DFT results

Q: What does r2SCAN give for the (211) surface of Mn8Ir [I4/mmm]?
A: The E_surf is 1.9 J/m2.

Q: What does r2SCAN give for the (112) surface of GaAlP2 [P-4m2]?
A: The E_surf is 1.0 J/m2.

Task: estimate the r2SCAN result for the (0001) surface of MoFe2 Laves phase [P6_3/mmc].
Answer: E_surf 2.7 J/m2

Q: What does r2SCAN give for the (211) surface of Hf2MoIr [Fm-3m]?
A: The E_surf is 2.4 J/m2.

Task: estimate the r2SCAN result for the (10-2) surface of K6Ti2O7 [P2_1/c].
Answer: E_surf 0.3 J/m2

Q: What does r2SCAN give for the (331) surface of Ho4RhTl [F-43m]?
A: The E_surf is 1.2 J/m2.

Q: What does r²SCAN+rVV10 give for the (110) surface of Ga4SnSb2Te [I-42m]?
A: The E_surf is 0.7 J/m2.

Task: estimate the r2SCAN result for the (311) surface of Mn3Pd20P6 [Fm-3m].
Answer: E_surf 1.5 J/m2